According to r2SCAN+D3(BJ), monoclinic C6H7NO3 (space group P2_1/m) (under an applied pressure of 6 GPa) (remark: without LO-TO splitting) has an ω_max(Γ) of 3318 cm^-1.

According to DFT (PBEsol), tetragonal FeNi2Ag (space group P4/mmm) has a net magnetization of 0.9 μB/atom.